Computed values

fluorite-type SiO₂ | BKS (force field) | energy difference ΔE with respect to the P1 phase: 586.0 meV per atom